Relaxed structures from a DFT study of the reaction O-H* + InMe2(dmp) → O-InMe2* + NMe2Pr (first ligand exchange; dmp = 3-dimethylaminopropyl) on hydroxylated bixbyite In2O3(111), with 3.4 bridging OH per nm²

They can include metastable forms and reference structures, such as a clean host or a free molecule. Learned potentials proposed many of the starting structures, and made any amorphous part.

A slab (C7H30In49NO78), relaxed in r2SCAN+rVV10 with the first 49 atoms held:
165
Lattice="14.3236 0 0 -7.1618 12.4046 0 0 0 30" pbc="T T F"
H 4.276 0.312 6.001
H 11.913 3.546 6
H 5.291 8.563 6
H 0.086 6.326 6.257
H -1.729 9.163 6.256
H 1.632 9.319 6.257
O 4.125 0.157 6.938
O 12.12 3.493 6.937
O 5.232 8.755 6.94
O -0.043 6.332 7.211
O 1.694 9.202 7.21
O -1.659 9.272 7.21
O 3.449 5.996 7.622
O -3.697 6.417 7.621
O 0.241 12.394 7.621
O 8.838 3.029 7.812
O 5.363 3.233 7.812
O 7.277 6.14 7.812
O 10.528 0.131 7.859
O 2.008 3.218 7.858
O 8.942 9.053 7.859
In -1.904 5.331 8.169
In 3.492 8.091 8.17
In -1.595 11.385 8.169
In 3.666 1.933 8.328
In 7.031 1.986 8.265
In 10.812 2.209 8.328
In 9.084 5.096 8.264
In 5.364 5.319 8.264
In 7 8.26 8.328
In -0.003 8.269 8.389
In 1.7 5.216 8.525
In -3.497 8.32 8.525
In 1.79 11.269 8.525
In 0.347 2.245 8.673
In -5.394 10.978 8.673
In 5.04 11.583 8.672
O 1.87 0.644 8.817
O 12.826 1.298 8.816
O 6.782 10.46 8.818
O -0.257 4.351 9.133
O 3.517 10.007 9.134
O -3.268 10.448 9.133
O 5.279 0.783 9.196
O 11.002 4.181 9.196
O 5.197 7.437 9.195
O -1.653 7.294 9.305
O 1.667 7.327 9.305
O -0.021 10.185 9.306
O 7.308 2.259 10.323
O 5.437 4.943 10.331
O 8.715 5.217 10.324
O 10.554 1.846 10.518
O 3.482 2.345 10.526
O 7.442 8.219 10.525
O 1.94 4.878 10.697
O -3.909 8.28 10.687
O 1.964 11.642 10.686
O 5.259 11.647 10.849
O 0.291 2.023 10.852
O -5.561 11.141 10.851
In 2.055 0.877 11.159
In 5.416 1.287 11.202
In 12.534 1.347 11.168
In 10.503 4.056 11.205
In 5.553 7.068 11.208
In 6.882 10.184 11.17
In -0.005 4.145 11.316
In -3.581 10.326 11.31
In 3.571 10.336 11.318
In 8.761 1.204 11.44
In 7.156 4.141 11.364
In 3.814 4.209 11.48
In 1.784 6.921 11.459
In 8.898 6.99 11.458
In -2.062 7.396 11.459
In 0.27 10.488 11.452
O -0.296 6.257 11.779
O 1.894 9.017 11.779
O -1.604 9.536 11.777
O -1.935 3.389 11.949
O -3.271 12.383 11.931
O 5.185 9.034 11.952
O 6.887 0.059 12.101
O 10.835 5.935 12.131
O 3.76 6.397 12.15
O 5.6 3.038 12.385
O 8.885 3.337 12.365
O 6.987 6.034 12.376
O 12.65 0.949 13.308
O 1.678 1.004 13.325
O 7.175 10.495 13.309
O 9.149 0.857 13.435
O 0.265 3.967 13.494
O 3.346 4.013 13.5
O 9.012 7.497 13.454
O -3.881 10.191 13.496
O 3.598 10.663 13.502
O 1.493 6.964 13.81
O -1.878 7.63 13.797
O 0.382 10.229 13.785
In -0.361 6.047 13.964
In 2.103 9.076 13.962
In -1.752 9.697 13.962
In -1.698 3.065 14.117
In 5.352 9.419 14.116
In -3.695 12.319 14.07
In -0.005 0.011 14.211
In 7.35 0.024 14.286
In 3.496 6.045 14.34
In 10.639 6.353 14.327
In 8.972 2.965 14.435
In 7.281 6.301 14.448
In 10.837 0.184 14.461
In 1.863 2.942 14.494
In 5.26 3.183 14.461
In 8.738 9.301 14.469
O -1.776 11.672 14.677
O -2.019 5.063 14.776
O 3.783 8.135 14.779
O 7.062 2.126 14.874
O 8.949 5.055 14.882
O 5.467 5.249 14.89
O 10.887 2.275 15.038
O 6.901 8.308 15.039
O 3.693 1.799 15.147
O 0.016 1.958 15.38
O -5.523 11.42 15.387
O 5.459 11.473 15.401
O 2.198 4.769 15.731
O -4.167 8.099 15.706
O 1.921 11.984 15.724
H 0.771 9.208 16.168
H -0.021 1.945 16.345
H -5.419 11.552 16.337
H -1.757 9.366 16.412
H 5.523 11.368 16.356
H -0.697 7.166 16.488
H -4.301 7.962 16.648
H 1.858 12.381 16.599
H 2.463 4.674 16.651
H -3.352 11.141 16.689
H -0.815 11.492 17.127
H 5.181 3.872 17.315
C 0.839 9.227 17.282
In 3.94 1.376 17.37
H 6.421 2.612 17.393
C -1.549 9.504 17.508
H 1.455 2.753 17.635
C -0.568 7.334 17.58
H 1.684 8.607 17.58
H 1.032 10.26 17.562
C -2.929 11.596 17.593
H 1.174 0.997 17.745
C 5.44 2.909 17.766
C -1.531 11.003 17.794
H 0.294 6.754 17.911
N -0.378 8.737 17.876
C 1.858 1.809 18.016
H -2.411 9.051 18.008
H -1.466 6.956 18.07
H -3.58 11.28 18.419
H 5.513 3.07 18.845
H -1.185 11.165 18.82
H 1.842 1.877 19.107

A slab (C7H30In49NO78), relaxed in r2SCAN+rVV10 with the first 49 atoms held:
165
Lattice="14.3236 0 0 -7.1618 12.4046 0 0 0 30" pbc="T T F"
H 4.276 0.312 6.001
H 11.913 3.546 6
H 5.291 8.563 6
H 0.086 6.326 6.257
H -1.729 9.163 6.256
H 1.632 9.319 6.257
O 4.125 0.157 6.938
O 12.12 3.493 6.937
O 5.232 8.755 6.94
O -0.043 6.332 7.211
O 1.694 9.202 7.21
O -1.659 9.272 7.21
O 3.449 5.996 7.622
O -3.697 6.417 7.621
O 0.241 12.394 7.621
O 8.838 3.029 7.812
O 5.363 3.233 7.812
O 7.277 6.14 7.812
O 10.528 0.131 7.859
O 2.008 3.218 7.858
O 8.942 9.053 7.859
In -1.904 5.331 8.169
In 3.492 8.091 8.17
In -1.595 11.385 8.169
In 3.666 1.933 8.328
In 7.031 1.986 8.265
In 10.812 2.209 8.328
In 9.084 5.096 8.264
In 5.364 5.319 8.264
In 7 8.26 8.328
In -0.003 8.269 8.389
In 1.7 5.216 8.525
In -3.497 8.32 8.525
In 1.79 11.269 8.525
In 0.347 2.245 8.673
In -5.394 10.978 8.673
In 5.04 11.583 8.672
O 1.87 0.644 8.817
O 12.826 1.298 8.816
O 6.782 10.46 8.818
O -0.257 4.351 9.133
O 3.517 10.007 9.134
O -3.268 10.448 9.133
O 5.279 0.783 9.196
O 11.002 4.181 9.196
O 5.197 7.437 9.195
O -1.653 7.294 9.305
O 1.667 7.327 9.305
O -0.021 10.185 9.306
O 7.307 2.251 10.328
O 5.444 4.945 10.333
O 8.718 5.215 10.329
O 10.55 1.842 10.52
O 3.482 2.345 10.524
O 7.448 8.218 10.527
O 1.941 4.879 10.693
O -3.91 8.279 10.688
O 1.961 11.644 10.689
O 0.289 2.022 10.849
O -5.562 11.144 10.848
O 5.263 11.645 10.847
In 2.055 0.878 11.163
In 5.417 1.285 11.205
In 12.532 1.346 11.168
In 10.497 4.052 11.205
In 5.563 7.066 11.21
In 6.886 10.184 11.173
In -0.008 4.143 11.307
In -3.583 10.332 11.304
In 3.576 10.338 11.315
In 7.158 4.139 11.371
In 8.758 1.199 11.455
In 3.815 4.212 11.474
In 1.784 6.927 11.454
In 8.9 6.989 11.473
In -2.059 7.395 11.45
In 0.268 10.486 11.452
O -0.293 6.257 11.767
O 1.894 9.027 11.776
O -1.606 9.534 11.768
O -1.94 3.388 11.946
O -3.269 12.389 11.944
O 5.191 9.033 11.952
O 6.878 0.047 12.12
O 10.841 5.935 12.127
O 3.76 6.405 12.138
O 5.597 3.039 12.387
O 8.884 3.321 12.368
O 7.004 6.039 12.382
O 12.643 0.943 13.305
O 1.667 0.997 13.319
O 7.183 10.494 13.316
O 9.133 0.843 13.457
O 0.258 3.964 13.473
O 3.337 4.02 13.49
O 9.027 7.494 13.478
O -3.887 10.193 13.471
O 3.612 10.667 13.492
O 1.492 6.983 13.798
O -1.855 7.623 13.793
O 0.361 10.203 13.806
In -1.776 9.686 13.946
In -0.346 6.036 13.95
In 2.108 9.096 13.957
In -1.705 3.059 14.112
In 5.361 9.414 14.117
In -3.702 12.316 14.088
In -0.006 0.011 14.214
In 7.332 0.002 14.31
In 3.489 6.057 14.325
In -3.66 6.354 14.317
In 8.958 2.949 14.442
In 10.835 0.179 14.466
In 1.848 2.946 14.473
In 5.244 3.197 14.462
In 7.29 6.287 14.472
In 8.75 9.305 14.476
O -1.795 11.631 14.73
O -2.003 5.062 14.776
O 5.454 5.271 14.839
O 3.779 8.147 14.777
O 7.043 2.113 14.87
O 8.98 5.047 14.851
O 10.882 2.27 15.041
O 6.913 8.307 15.047
O 3.654 1.813 15.14
O -0.003 1.961 15.36
O -5.485 11.427 15.392
O 5.466 11.472 15.404
O 2.156 4.795 15.683
O -4.075 8.166 15.669
O 1.92 11.905 15.691
H -0.039 1.969 16.325
H -5.332 11.553 16.338
H 5.544 11.371 16.359
H 2.321 4.745 16.63
H -4.014 8.166 16.629
H 1.855 12.056 16.638
H 5.975 2.971 16.898
H -2.812 11.336 16.896
H 4.657 4.107 17.141
H 8.942 6.277 17.096
H 9.327 4.034 17.27
In 3.684 1.59 17.404
H 1.175 3.008 17.598
C 5.137 3.214 17.564
H 7.444 7.021 17.689
C -3.165 11.859 17.788
H 0.936 1.26 17.883
H 8.089 2.911 17.857
N 7.553 4.939 17.874
C 8.188 6.243 17.884
C 1.615 2.107 18.034
C 8.545 3.89 18.019
H -4.076 11.383 18.164
H -2.4 11.736 18.559
H 5.84 5.712 18.719
H 8.68 6.471 18.85
C 5.723 3.578 18.925
C 6.526 4.878 18.906
H 9.022 3.89 19.018
H 1.653 2.274 19.115
H 6.345 2.758 19.3
H 4.931 3.71 19.671
H 6.975 5.046 19.908

A slab (C7H30In49NO78), relaxed in r2SCAN+rVV10 with the first 49 atoms held:
165
Lattice="14.3236 0 0 -7.1618 12.4046 0 0 0 30" pbc="T T F"
H 4.276 0.312 6.001
H 11.913 3.546 6
H 5.291 8.563 6
H 0.086 6.326 6.257
H -1.729 9.163 6.256
H 1.632 9.319 6.257
O 4.125 0.157 6.938
O 12.12 3.493 6.937
O 5.232 8.755 6.94
O -0.043 6.332 7.211
O 1.694 9.202 7.21
O -1.659 9.272 7.21
O 3.449 5.996 7.622
O -3.697 6.417 7.621
O 0.241 12.394 7.621
O 8.838 3.029 7.812
O 5.363 3.233 7.812
O 7.277 6.14 7.812
O 10.528 0.131 7.859
O 2.008 3.218 7.858
O 8.942 9.053 7.859
In -1.904 5.331 8.169
In 3.492 8.091 8.17
In -1.595 11.385 8.169
In 3.666 1.933 8.328
In 7.031 1.986 8.265
In 10.812 2.209 8.328
In 9.084 5.096 8.264
In 5.364 5.319 8.264
In 7 8.26 8.328
In -0.003 8.269 8.389
In 1.7 5.216 8.525
In -3.497 8.32 8.525
In 1.79 11.269 8.525
In 0.347 2.245 8.673
In -5.394 10.978 8.673
In 5.04 11.583 8.672
O 1.87 0.644 8.817
O 12.826 1.298 8.816
O 6.782 10.46 8.818
O -0.257 4.351 9.133
O 3.517 10.007 9.134
O -3.268 10.448 9.133
O 5.279 0.783 9.196
O 11.002 4.181 9.196
O 5.197 7.437 9.195
O -1.653 7.294 9.305
O 1.667 7.327 9.305
O -0.021 10.185 9.306
O 7.31 2.248 10.329
O 5.443 4.944 10.331
O 8.717 5.213 10.328
O 10.55 1.844 10.523
O 3.482 2.343 10.525
O 7.446 8.218 10.527
O 1.942 4.88 10.695
O -3.909 8.279 10.686
O 1.96 11.644 10.69
O -5.561 11.144 10.849
O 5.262 11.647 10.848
O 0.29 2.023 10.851
In 2.056 0.878 11.163
In 5.419 1.281 11.205
In 12.533 1.346 11.169
In 10.499 4.052 11.206
In 5.558 7.069 11.208
In 6.886 10.185 11.171
In -0.007 4.144 11.308
In -3.581 10.33 11.305
In 3.575 10.338 11.315
In 7.159 4.136 11.365
In 8.76 1.199 11.459
In 3.816 4.21 11.472
In 1.785 6.925 11.458
In 8.9 6.99 11.465
In -2.061 7.393 11.452
In 0.269 10.485 11.451
O -0.294 6.257 11.77
O 1.894 9.024 11.777
O -1.604 9.531 11.77
O -1.938 3.389 11.948
O -3.268 12.386 11.945
O 5.19 9.035 11.952
O 6.879 0.044 12.123
O 10.838 5.935 12.132
O 3.762 6.402 12.146
O 5.597 3.039 12.38
O 8.885 3.328 12.375
O 6.992 6.034 12.377
O 12.647 0.947 13.31
O 1.673 1.003 13.322
O 7.18 10.499 13.313
O 9.135 0.848 13.461
O 0.261 3.966 13.48
O 3.349 4.019 13.492
O 9.02 7.497 13.466
O -3.884 10.188 13.473
O 3.607 10.667 13.494
O 1.491 6.978 13.803
O -1.863 7.625 13.8
O 0.364 10.202 13.81
In -1.772 9.688 13.948
In -0.353 6.041 13.952
In 2.109 9.089 13.958
In -1.703 3.06 14.113
In 5.359 9.422 14.115
In -3.702 12.311 14.089
In -0.003 0.014 14.215
In 3.499 6.053 14.335
In 10.65 6.354 14.328
In 0.172 12.403 14.313
In 8.961 2.954 14.448
In 7.288 6.301 14.448
In 10.834 0.179 14.47
In 1.853 2.952 14.476
In 5.246 3.186 14.453
In 8.747 9.306 14.471
O -1.796 11.631 14.737
O -2.009 5.061 14.775
O 3.784 8.143 14.774
O 7.037 2.109 14.86
O 8.961 5.057 14.872
O 5.471 5.249 14.891
O 10.887 2.271 15.045
O 6.908 8.31 15.04
O 3.659 1.815 15.148
O 0.012 1.962 15.374
O -5.489 11.424 15.383
O 5.464 11.473 15.404
O 2.189 4.797 15.695
O -4.112 8.141 15.681
O 1.922 11.912 15.702
H -0.027 1.974 16.339
H -5.312 11.54 16.326
H 5.536 11.362 16.359
H 2.392 4.735 16.633
H -4.088 8.112 16.641
H 1.852 12.119 16.639
H 8.138 3.273 16.89
H -2.971 11.224 16.885
H 6.276 2.326 17.162
In 3.698 1.539 17.388
H 9.808 3.42 17.494
H 5.363 3.792 17.494
H 1.276 3.107 17.551
C 8.762 3.619 17.739
C 5.491 2.744 17.795
H 8.626 4.698 17.814
C -3.336 11.775 17.754
H 0.989 1.403 17.989
C 1.7 2.234 18.053
H -4.283 11.344 18.099
H 7.998 1.012 18.268
H -2.614 11.611 18.56
H 9.691 1.362 18.693
C 8.653 1.556 18.976
N 8.42 2.978 18.985
H 1.775 2.49 19.114
C 5.894 2.656 19.265
H 7.065 4.466 19.43
H 6 1.605 19.562
C 7.189 3.399 19.636
H 5.108 3.062 19.913
H 8.484 1.14 19.972
H 7.335 3.294 20.72

A slab (C7H30In49NO78), relaxed in r2SCAN+rVV10 with the first 49 atoms held:
165
Lattice="14.3236 0 0 -7.1618 12.4046 0 0 0 30" pbc="T T F"
H 4.276 0.312 6.001
H 11.913 3.546 6
H 5.291 8.563 6
H 0.086 6.326 6.257
H -1.729 9.163 6.256
H 1.632 9.319 6.257
O 4.125 0.157 6.938
O 12.12 3.493 6.937
O 5.232 8.755 6.94
O -0.043 6.332 7.211
O 1.694 9.202 7.21
O -1.659 9.272 7.21
O 3.449 5.996 7.622
O -3.696 6.416 7.621
O 0.241 12.394 7.621
O 8.838 3.029 7.812
O 5.363 3.233 7.812
O 7.277 6.14 7.812
O 10.528 0.13 7.859
O 2.008 3.218 7.858
O 8.942 9.052 7.859
In -1.904 5.331 8.169
In 3.492 8.091 8.17
In -1.595 11.385 8.169
In 3.666 1.933 8.328
In 7.031 1.986 8.265
In 10.812 2.209 8.328
In 9.084 5.096 8.264
In 5.364 5.319 8.264
In 7 8.26 8.328
In -0.003 8.269 8.389
In 1.7 5.216 8.525
In -3.497 8.32 8.525
In 1.79 11.269 8.525
In 0.347 2.245 8.673
In -5.394 10.978 8.673
In 5.04 11.583 8.672
O 1.87 0.644 8.817
O 12.826 1.298 8.816
O 6.782 10.46 8.818
O -0.257 4.351 9.133
O 3.517 10.007 9.134
O -3.268 10.448 9.133
O 5.279 0.783 9.196
O 11.002 4.181 9.196
O 5.198 7.437 9.195
O -1.653 7.294 9.305
O 1.667 7.327 9.305
O -0.021 10.185 9.306
O 7.314 2.249 10.325
O 5.448 4.949 10.328
O 8.719 5.213 10.327
O 10.549 1.842 10.521
O 3.479 2.342 10.522
O 7.444 8.218 10.529
O 1.947 4.887 10.69
O -3.909 8.279 10.69
O 1.959 11.643 10.692
O 0.291 2.021 10.846
O -5.56 11.139 10.847
O 5.256 11.64 10.851
In 2.057 0.872 11.165
In 5.414 1.283 11.204
In 12.534 1.346 11.162
In 10.501 4.052 11.205
In 5.567 7.072 11.206
In 6.885 10.184 11.171
In 0 4.14 11.309
In -3.58 10.332 11.315
In 3.568 10.33 11.32
In 7.162 4.135 11.364
In 8.759 1.199 11.458
In 3.821 4.214 11.457
In 1.788 6.928 11.453
In 8.903 6.989 11.465
In -2.059 7.393 11.457
In 0.264 10.49 11.458
O -0.298 6.249 11.77
O 1.892 9.026 11.783
O -1.607 9.53 11.777
O -1.936 3.389 11.941
O -3.265 12.384 11.948
O 5.187 9.033 11.971
O 6.875 0.056 12.127
O 10.836 5.933 12.135
O 3.774 6.431 12.147
O 5.601 3.041 12.371
O 8.888 3.328 12.374
O 7 6.032 12.372
O 12.645 0.944 13.298
O 1.653 0.981 13.308
O 7.19 10.48 13.307
O 9.136 0.841 13.457
O 0.265 3.945 13.48
O 3.326 4.055 13.455
O 9.017 7.487 13.47
O -3.879 10.197 13.492
O 3.589 10.634 13.515
O 1.51 6.972 13.752
O -1.859 7.619 13.802
O 0.362 10.223 13.782
In -0.339 6.03 13.953
In 2.076 9.082 13.977
In -1.766 9.683 13.965
In -1.695 3.055 14.102
In 5.355 9.428 14.124
In -3.672 12.34 14.112
In 0.001 0.004 14.197
In 7.326 0.01 14.32
In 3.486 6.032 14.315
In 10.655 6.347 14.328
In 8.965 2.951 14.446
In 5.234 3.157 14.443
In 7.285 6.287 14.444
In 10.838 0.175 14.459
In 1.887 2.927 14.459
In 8.747 9.301 14.463
O -2.002 5.055 14.772
O -1.784 11.612 14.78
O 7.054 2.122 14.888
O 8.958 5.049 14.891
O 5.464 5.234 14.868
O 3.753 8.147 14.902
O 3.674 1.836 15.044
O 10.892 2.267 15.037
O 6.893 8.3 15.041
O 0.026 1.944 15.393
O -5.495 11.408 15.399
O 5.486 11.483 15.356
O 2.121 4.803 15.656
O -4.116 8.129 15.695
O 1.922 11.926 15.701
H 0.701 7.597 16.023
H -0.117 1.945 16.345
H 5.494 11.315 16.308
H 0.692 9.356 16.358
H -5.43 11.526 16.352
H 2.347 4.811 16.592
H -4.208 8.001 16.643
H 1.866 12.114 16.642
C 0.985 8.372 16.74
H 4.534 5.782 17.017
H 3.936 10.808 17.17
In 3.118 8.193 17.302
H 5.331 9.756 17.544
H 0.394 8.196 17.642
C 4.022 6.274 17.847
C 4.295 10.001 17.81
H 3.296 5.582 18.284
H 4.781 6.469 18.611
H 1.487 10.326 19.232
C 4.186 10.403 19.286
H 3.447 11.201 19.403
H 5.124 10.823 19.668
N 2.551 8.607 19.818
H 0.494 8.975 19.77
C 1.42 9.517 19.958
H 1.429 6.89 20.239
H 4.588 8.478 20.159
C 3.811 9.248 20.209
H 3.173 6.727 20.492
C 2.323 7.399 20.602
H 1.371 9.95 20.97
H 3.753 9.593 21.256
H 2.187 7.625 21.672

A slab (C2H17In49O78), relaxed in r2SCAN+rVV10 with the first 49 atoms held:
146
Lattice="14.3236 0 0 -7.1618 12.4046 0 0 0 30" pbc="T T F"
H 4.276 0.312 6.001
H 11.913 3.546 6
H 5.291 8.563 6
H 0.086 6.326 6.257
H -1.729 9.163 6.256
H 1.632 9.319 6.257
O 4.125 0.157 6.938
O 12.12 3.493 6.937
O 5.232 8.755 6.94
O -0.043 6.332 7.211
O 1.694 9.202 7.21
O -1.659 9.272 7.21
O 3.449 5.996 7.622
O -3.697 6.417 7.621
O 0.241 12.394 7.621
O 8.838 3.029 7.812
O 5.363 3.233 7.812
O 7.277 6.14 7.812
O 10.528 0.131 7.859
O 2.008 3.218 7.858
O 8.942 9.053 7.859
In -1.904 5.331 8.169
In 3.492 8.091 8.17
In -1.595 11.385 8.169
In 3.666 1.933 8.328
In 7.031 1.986 8.265
In 10.812 2.209 8.328
In 9.084 5.096 8.264
In 5.364 5.319 8.264
In 7 8.26 8.328
In -0.003 8.269 8.389
In 1.7 5.216 8.525
In -3.497 8.32 8.525
In 1.79 11.269 8.525
In 0.347 2.245 8.673
In -5.394 10.978 8.673
In 5.04 11.583 8.672
O 1.87 0.644 8.817
O 12.826 1.298 8.816
O 6.782 10.46 8.818
O -0.257 4.351 9.133
O 3.517 10.007 9.134
O -3.268 10.448 9.133
O 5.279 0.783 9.196
O 11.002 4.181 9.196
O 5.197 7.437 9.195
O -1.653 7.294 9.305
O 1.667 7.327 9.305
O -0.021 10.185 9.306
O 7.324 2.227 10.34
O 5.449 4.941 10.329
O 8.723 5.187 10.339
O 10.542 1.833 10.547
O 3.473 2.351 10.525
O 7.452 8.205 10.521
O 1.941 4.888 10.685
O -3.901 8.276 10.693
O 1.955 11.652 10.706
O 0.299 2.03 10.838
O -5.55 11.14 10.834
O 5.263 11.647 10.843
In 12.548 1.352 11.149
In 2.047 0.87 11.173
In 5.387 1.309 11.188
In 10.497 4.035 11.209
In 5.566 7.08 11.214
In 6.895 10.179 11.17
In 0.002 4.148 11.305
In -3.579 10.335 11.313
In 3.579 10.33 11.315
In 7.158 4.118 11.367
In 0.267 10.481 11.438
In 8.77 1.183 11.531
In 3.812 4.23 11.464
In 1.781 6.93 11.453
In 8.904 6.978 11.463
In -2.061 7.389 11.459
O -0.291 6.26 11.771
O 1.86 9.033 11.774
O -1.592 9.538 11.787
O -1.926 3.401 11.925
O 5.198 9.046 11.965
O -3.268 12.392 11.954
O 6.853 0.053 12.086
O 10.838 5.918 12.131
O 3.758 6.432 12.125
O 5.596 3.039 12.388
O 8.886 3.26 12.393
O 6.995 6.017 12.374
O 1.62 0.971 13.311
O 12.676 0.975 13.268
O 7.259 10.458 13.271
O 0.273 3.965 13.474
O 3.311 4.086 13.464
O 9.028 7.466 13.465
O -3.875 10.181 13.473
O 3.554 10.673 13.463
O 9.06 0.744 13.638
O 1.486 7.001 13.802
O -1.862 7.621 13.792
In 2.104 9.101 13.944
O 0.364 10.263 13.901
In -0.34 6.04 13.956
In -1.784 9.679 13.966
In -1.673 3.073 14.089
In -3.74 12.339 14.111
In 7.127 0.075 14.205
In 5.381 9.475 14.152
In 7.142 12.367 14.234
In 3.494 6.078 14.328
In 10.653 6.336 14.329
In 10.963 0.177 14.418
In 7.274 6.294 14.449
In 1.873 2.935 14.468
In 8.948 2.951 14.476
In 5.187 3.195 14.454
In 8.754 9.285 14.453
O -1.996 5.067 14.778
O 3.787 8.162 14.757
O -1.854 11.614 14.784
O 7.007 2.131 14.898
O 8.943 5.04 14.89
O 5.455 5.251 14.891
O 3.655 1.841 15.032
O 10.894 2.302 14.968
O 6.922 8.293 15.043
O 5.552 11.388 15.299
O 0.015 1.96 15.383
O -5.453 11.399 15.4
O 2.165 4.8 15.684
O -4.084 8.127 15.684
H -0.154 1.945 16.333
H -5.392 11.516 16.354
O 3.005 11.985 16.361
H 2.294 4.794 16.637
H -4.201 7.994 16.629
H 9.798 0.361 16.789
H 3.871 8.839 17.277
In 4.875 11.346 17.336
H 12.392 1.62 17.523
H 5.601 8.755 17.603
C 4.679 9.276 17.864
H -0.465 0.825 18.175
C 12.765 0.81 18.155
H 4.477 9.15 18.927
H 12.418 0.982 19.174

A slab (C2H17In49O78), relaxed in r2SCAN+rVV10 with the first 49 atoms held:
146
Lattice="14.3236 0 0 -7.1618 12.4046 0 0 0 30" pbc="T T F"
H 4.276 0.312 6.001
H 11.913 3.546 6
H 5.291 8.563 6
H 0.086 6.326 6.257
H -1.729 9.163 6.256
H 1.632 9.319 6.257
O 4.125 0.157 6.938
O 12.12 3.493 6.937
O 5.232 8.755 6.94
O -0.043 6.332 7.211
O 1.694 9.202 7.21
O -1.659 9.272 7.21
O 3.449 5.996 7.622
O -3.697 6.417 7.621
O 0.241 12.394 7.621
O 8.838 3.029 7.812
O 5.363 3.233 7.812
O 7.277 6.14 7.812
O 10.528 0.131 7.859
O 2.008 3.218 7.858
O 8.942 9.053 7.859
In -1.904 5.331 8.169
In 3.492 8.091 8.17
In -1.595 11.385 8.169
In 3.666 1.933 8.328
In 7.031 1.986 8.265
In 10.812 2.209 8.328
In 9.084 5.096 8.264
In 5.364 5.319 8.264
In 7 8.26 8.328
In -0.003 8.269 8.389
In 1.7 5.216 8.525
In -3.497 8.32 8.525
In 1.79 11.269 8.525
In 0.347 2.245 8.673
In -5.394 10.978 8.673
In 5.04 11.583 8.672
O 1.87 0.644 8.817
O 12.826 1.298 8.816
O 6.782 10.46 8.818
O -0.257 4.351 9.133
O 3.517 10.007 9.134
O -3.268 10.448 9.133
O 5.279 0.783 9.196
O 11.002 4.181 9.196
O 5.197 7.437 9.195
O -1.653 7.294 9.305
O 1.667 7.327 9.305
O -0.021 10.185 9.306
O 7.324 2.227 10.34
O 5.449 4.94 10.329
O 8.723 5.187 10.339
O 10.542 1.833 10.547
O 3.473 2.351 10.525
O 7.452 8.205 10.521
O 1.941 4.889 10.685
O -3.901 8.276 10.693
O 1.956 11.652 10.706
O 0.299 2.031 10.838
O -5.55 11.14 10.833
O 5.263 11.647 10.843
In 12.548 1.353 11.149
In 2.047 0.87 11.172
In 5.388 1.309 11.188
In 10.497 4.034 11.209
In 5.566 7.08 11.214
In 6.895 10.179 11.17
In 0.002 4.148 11.305
In -3.579 10.335 11.313
In 3.579 10.331 11.315
In 7.158 4.118 11.367
In 0.267 10.481 11.438
In 8.77 1.183 11.532
In 3.812 4.23 11.464
In 1.78 6.931 11.453
In 8.904 6.978 11.463
In -2.061 7.389 11.459
O -0.291 6.26 11.771
O 1.86 9.033 11.774
O -1.591 9.539 11.787
O -1.927 3.402 11.924
O 5.198 9.046 11.965
O -3.268 12.392 11.954
O 6.853 0.053 12.086
O 10.837 5.918 12.131
O 3.758 6.433 12.124
O 5.596 3.039 12.388
O 8.885 3.26 12.393
O 6.995 6.017 12.373
O 1.62 0.972 13.311
O 12.676 0.975 13.267
O 7.26 10.457 13.27
O 0.273 3.966 13.474
O 3.311 4.086 13.464
O 9.028 7.466 13.465
O -3.875 10.182 13.474
O 3.554 10.673 13.463
O 9.06 0.743 13.639
O 1.486 7.001 13.802
O -1.862 7.621 13.793
In 2.104 9.101 13.944
O 0.364 10.263 13.901
In -0.34 6.04 13.956
In -1.784 9.679 13.966
In -1.673 3.073 14.089
In -3.74 12.339 14.111
In 7.127 0.075 14.205
In 5.381 9.474 14.151
In 7.142 12.367 14.233
In 3.494 6.078 14.328
In 10.653 6.336 14.329
In 10.964 0.177 14.419
In 7.274 6.293 14.449
In 1.872 2.936 14.468
In 8.948 2.951 14.476
In 5.187 3.195 14.455
In 8.755 9.285 14.453
O -1.996 5.068 14.778
O 3.788 8.163 14.757
O -1.854 11.614 14.784
O 7.007 2.131 14.897
O 8.943 5.04 14.89
O 5.455 5.251 14.894
O 3.655 1.841 15.032
O 10.894 2.302 14.968
O 6.922 8.293 15.044
O 5.553 11.388 15.297
O 0.013 1.961 15.382
O -5.452 11.4 15.4
O 2.164 4.799 15.684
O -4.088 8.126 15.686
H -0.156 1.945 16.332
H -5.392 11.519 16.353
O 3.013 11.991 16.366
H 2.291 4.791 16.637
H -4.206 7.993 16.631
H 9.813 0.371 16.793
In 4.882 11.344 17.335
H 3.812 8.863 17.363
H 12.404 1.62 17.538
H 5.565 8.735 17.488
C 4.691 9.273 17.858
H -0.442 0.817 18.155
C 12.788 0.803 18.155
H 4.608 9.136 18.936
H 12.46 0.966 19.182
